Crystal & Symmetry & Case & Theory & Remark & Result \\
\hline
PdIn & Pm-3m & +1.2% biaxial strain in the (110) plane & PET-OMat-S (machine-learned potential) & - & E(ε) − E(0) 2.333 meV/atom; average in-plane stress (σ$_{xx}$ + σ$_{yy}$)/2 (tensile > 0) 1.676 GPa \\
Ti$_{2}$Si$_{5}$C$_{7}$ & R3m & (0001)-plane biaxial strain: -0.75% & MACE-MPA-0 (machine-learned potential) & - & cell volume per atom 11.2 Å3/atom \\
Zn$_{6}$MgS$_{7}$ & R3m & - & r2SCAN & - & cell volume per atom 20.0 Å3/atom \\
La4PtNi2Pd & Pmm2 & - & HSE06 & - & cell volume per atom 24.4 Å3/atom \\
Na2ZnSnTe4 & I-4 & - & MS2 & doubtful: it includes the strain energy of another functional's geometry & ΔH$_{f}$ -0.54 eV/atom \\
Al$_{9}$NiRu$_{2}$Ta$_{4}$ & P4mm & (001)-plane biaxial strain: -4.5% & r2SCAN & - & DOS within ~0.4 eV of E$_{F}$ 0.560 states/eV per atom; E(ε) − E(0) 40.81 meV/atom; average in-plane stress (σ$_{xx}$ + σ$_{yy}$)/2 (tensile > 0) -10.66 GPa \\
Pb$_{2}$Sn$_{2}$SSe$_{3}$ & P3m1 & - & r2SCAN & doubtful & CBM effective mass 0.66 mₑ \\
GaIn$_{3}$As$_{4}$ & I4/mmm & (001)-plane biaxial strain: +1.6% & r2SCAN & - & (001) out-of-plane strain -0.640 % \\
Nb$_{4}$AgCu$_{3}$O$_{12}$ & P1 & - & PET-OMat-S (machine-learned potential) & - & cell volume per atom 11.8 Å3/atom \\
ReV$_{8}$ & I4/mmm & - & HSE06 & - & ΔH$_{f}$ -0.16 eV/atom \\
TiFe$_{3}$Bi$_{3}$SrO$_{12}$ & R3 & - & HSE06 & - & computed band-gap energy 2.99 eV \\
rock-salt NaCl & Fm-3m & +1.5% biaxial strain in the (110) plane & PET-OMAD-S (machine-learned potential) & - & E(ε) − E(0) 1.494 meV/atom; average in-plane stress (σ$_{xx}$ + σ$_{yy}$)/2 (tensile > 0) 0.710 GPa \\
HfMnO4 & P21/c & - & PBEsol+DMFT & - & maximum PM-phase persistent d-shell moment 2.970 μB; largest equal-time local magnetic moment of any d shell 3.170 μB \\
Sr2NiO3I & P4/nmm & - & PET-OMat-S (machine-learned potential) & - & cell volume per atom 19.7 Å3/atom \\
CrLuO$_{4}$ & C2/c & - & PBEsol & doubtful: it relaxed to a cell whose proportions differ from the given one's by over 8% & DOS within ~0.4 eV of E$_{F}$ 0.340 states/eV per atom; spin polarisation near the Fermi level 95.62 %; max. atomic spin moment m$_{s}$ 0.931 μB \\
Mn2GeSe4 & I-42m & - & MVS & - & max. atomic spin moment m$_{s}$ 4.240 μB \\